DFT results

Task: estimate the r²SCAN result for Y3Ni2Ir7 (R-3m).
Answer: spectral extent of optical hyperbolicity 0.00 eV and average interband ε₂ between 800 and 2500 nm 61

Task: estimate the r2SCAN+rVV10 result for La4GaSe2S (P2/m).
Answer: nearest-neighbour bond length d(La–S) 3.00 angstrom, nearest-neighbour bond length d(La–Ga) 3.01 angstrom and nearest-neighbour bond length d(La–Se) 3.06 angstrom

Q: What does r²SCAN give for tetragonal V-Fe-Rh compound V2FeRh (P4/mmm)?
A: The Vzz at the Rh nucleus is 0.32 ×10²¹ V/m² and the EFG asymmetry (Rh) is 0.00.

Q: What does r²SCAN give for rhombohedral Fr2Cu3ZrF12 (francium copper zirconium fluoride) (R-3m)?
A: The volume magnetization μ0M is 0.038 T.